Computed values

Within HSE06, the (2 0 1) surface of monoclinic Al4(P2S6)3 (space group C2) (outermost layer 2 S (out of 3 S), subsurface P, 3 S, Al, S (out of 3 S) and P, from the bulk band edges) is found to have an electron affinity (EA) of 3.9 eV.

The (100) surface of Sr3Ti2O5F4 (space group I4/mmm) (ending in Sr3Ti2O5F4 over Sr3Ti2O5F4, from the bulk band edges) was studied in HSE06, where its electron affinity (EA) equals 2.9 eV.